PET-OMat-S (machine-learned potential) predicts that β-LiAl has an E_f of -0.2 eV/atom. Experimentally, it has a formation enthalpy of -48.1 kJ/mol (298 K).
PBEsol gives ordered Mg0.5Zn0.5Se (space group R3m, rhombohedral) an E_f of -0.9 eV/atom.
PBEsol gives BaSrZnTeO6 (space group F-43m, cubic) an E_f of -2.1 eV/atom.
LDA predicts that ordered W0.25Mo0.75SeS0.5Te0.5 (space group Pm, monoclinic) (remark: doubtful: it includes the strain energy of another functional's geometry) has an E_f of -0.7 eV/atom.
PBEsol predicts that Na2HCl (space group R-3m) has an E_f of -1.0 eV/atom.
PW91 predicts that the palladium platinum aluminum germanide PdPt3Al3Ge (space group P1, triclinic) (remark: doubtful: it includes the strain energy of another functional's geometry) has an E_f of -0.8 eV/atom.
r²SCAN+D3(BJ)-ATM predicts that Mg3Zn5Te8 (space group Cm) has an E_f of -0.7 eV/atom.
LAK gives Ta12SnGeSi2 (space group Fm-3) (remark: doubtful: it includes the strain energy of another functional's geometry) an E_f of -0.2 eV/atom.
r2SCAN gives ordered LiSbSe0.5S1.5 (space group Pm, monoclinic) an E_f of -0.7 eV/atom.
PBEsol gives Fe2Mn (space group P-3m1) (remark: not the ground state) an E_f of 0.0 eV/atom.
r²SCAN+D3(BJ) predicts that a 2D sheet of δ-GaSe (space group P6_3mc, hexagonal) (thickness 1 layer) has an E_f of -0.6 eV/atom.
optB86b-vdW gives the scandium aluminum indium nitride Sc3Al2InN6 (space group Cm, monoclinic) (remark: doubtful: it includes the strain energy of another functional's geometry) an E_f of -1.4 eV/atom.
LDA predicts that HFeSe2 (space group Pnnm, orthorhombic) (remark: doubtful: it includes the strain energy of another functional's geometry) has an E_f of -0.2 eV/atom.
r2SCAN predicts that TiHfCN (space group Pm, monoclinic) has an E_f of -1.6 eV/atom.
RPBE predicts that ordered Hf0.5Zr0.5SiO4 (space group I-4m2, tetragonal) has an E_f of -3.0 eV/atom.
MACE-MPA-0 (machine-learned potential) predicts that the mercury zinc telluride Hg2ZnTe3 (space group Imm2, orthorhombic) has an E_f of -0.3 eV/atom.